## ZnP2S6 (C2/c), F dopant on a S site, at (0.11, 0.09, 0.59), Wyckoff 8f, defect E_form minimized over allowed chemical potentials
r2SCAN with HSE06 band edges results
ΔEf(q = +1) with the Fermi energy at the VBM: -0.62 eV
ΔEf(q = 0) with the Fermi energy at the VBM: 1.40 eV
ΔEf(q = -1) with the Fermi energy at the VBM: 2.97 eV